First-principles data

Si(100)-(2×1), with one Cl on each dimer atom versus methylated amorphous SiO2 (a model of SiOCH), with 2.8 Si-CH3 and 1.4 OH per nm², initial uptake of tricarbonyl(2,3-dimethylbutadiene)ruthenium with no inhibitor, p_precursor = 10 Pa
functional: transition-state theory on r²SCAN+rVV10 (no better than guessing on published processes)
remark: this method missed its lab check on sticking probabilities; first steps on ideal surfaces, not a film's selectivity; one patch of a glass that a learned potential made; the limits are for a further step that takes 1 s or no time; the slab may have a lower form; this approach missed its lab check on selectivity; uptake on Cl-terminated Si may be too low; uptake on SiOCH may be too low
lower bound for the base-10 logarithm of the ratio of uptake rates on Cl-passivated Si versus SiOCH at 250 °C: -5.2
lower bound for the base-10 logarithm of the ratio of uptake rates on Cl-passivated Si versus SiOCH at 350 °C: -3.9
upper bound of log₁₀ of the uptake rate on chlorine-terminated silicon relative to SiOCH at 250 °C: -3.6
upper bound of log₁₀ of the uptake rate on chlorine-terminated silicon relative to SiOCH at 350 °C: -1.3